Simulation summary

- Si(110):H with a single H on every topmost Si atom, C atom (in C5H9O2; bonded to H, O and 2 C) of reacted acetylacetone (enol) (turned into C5H9O2 (with H from the slab, on Si)), adsorption density 0.80 nm⁻²: r2SCAN on r2SCAN+rVV10 geometries (remark: other products may be lower) net Bader charge of the carbon atom in the ground state 0.49 e, atoms-in-molecules (AIM) charge on C with the core vacancy present and its charge counted -0.62 e, adsorbate Bader electron gain in the core-hole state (overstates charge transfer) 0.17
- α-quartz SiO2(0001) surface at a geminal hydroxyl coverage of 9.7 nm⁻², C atom (in C12H31N4W; bonded to 3 H and N; C-N 1.47 Å; one of 2 alike) of reacted W(NtBu)2(NMe2)2 (turned into C12H31N4W (with H from the slab, on O)), adsorption density 0.70 nm⁻²: r2SCAN on r2SCAN+rVV10 geometries (remark: other products may be lower) net Bader charge of the carbon atom in the ground state 0.31 e, atoms-in-molecules (AIM) charge on C with the core vacancy present and its charge counted -0.80 e, adsorbate Bader electron gain in the core-hole state (overstates charge transfer) 0.07, range of initial-state C 1s core-level shifts among like atoms (max − min) 0.10 eV
- amorphous HfO2 with 6.7 OH groups/nm², C atom (bonded to 2 O and C, and to O of the surface) of intact adsorbed CF3COOH, adsorption density 0.84 nm⁻²: r2SCAN on r2SCAN+rVV10 geometries (remark: one small patch, and a learned potential made the glass; at best metastable, as a reacted form is lower; a bond of the surface opens) net Bader charge of the carbon atom in the ground state 1.72 e, atoms-in-molecules (AIM) charge on C with the core vacancy present and its charge counted 0.52 e, adsorbate Bader electron gain in the core-hole state (overstates charge transfer) 0.72
- uncovered (0001) face of ruthenium, C atom (in C8H8O2Ru; bonded to H, 2 C and Ru; one of 4 alike) of reacted tricarbonyl(1,3-cyclohexadiene)ruthenium (split into C8H8O2Ru (on Ru) and CO (on Ru)), adsorption density 0.99 nm⁻²: r2SCAN on r2SCAN+rVV10 geometries (remark: other products may be lower; a charge-transfer final state, so the main line may lie higher) atoms-in-molecules (AIM) charge on C with the core vacancy present and its charge counted -1.15 e, adsorbate Bader electron gain in the core-hole state (overstates charge transfer) 0.87
- uncovered (110) face of molybdenum, C atom (in C4H10AlO; bonded to 3 H and Al) of reacted AlMe2(OiPr) (split into C4H10AlO (on Mo) and CH3 (on Mo)), adsorption density 0.89 nm⁻²: r2SCAN on r2SCAN+rVV10 geometries (remark: other products may be lower; the hole is probably overscreened in this small cell; a charge-transfer final state, so the main line may lie higher) atoms-in-molecules (AIM) charge on C with the core vacancy present and its charge counted -1.36 e, adsorbate Bader electron gain in the core-hole state (overstates charge transfer) 0.81